compound  case  functional  remark  mixing energy relative to isostructural Pb4SSe2Te and Ge4SSe2Te sheets [meV atom⁻¹]
Pb2Ge2SSe2Te  sheet  PBEsol  doubtful: the cell and its end members may not have kept one structure  68.33